Crystal  Case  Theory  Remark  log10 of the forward rate coefficient in s⁻¹ at 200 °C  log10 of the forward rate coefficient in s⁻¹ at 300 °C  log10 of the forward rate coefficient in s⁻¹ at 400 °C  log10 of the reactive sticking probability at 300 °C, assuming no blocking by the layer
reaction Rh(CH2CHCHCH2)(Cp)* → Rh(Cp)* + CH2CHCHCH2* on Rh(211) precovered with 7.9 O per nm²  1.78 nm² cell  harmonic transition-state theory on r2SCAN+rVV10//rev-vdW-DF2  the same calculation in rev-vdW-DF2 missed its lab check on clean surfaces' barriers; the surface itself rearranges; the layer rearranges into a higher form than its reference, and a lower one may exist; only an estimate, as no saddle converged; the slab's lower magnetic state isn't used; may be too fast, as any rise to the separated fragments isn't counted  9.2  10.0  10.5  0.0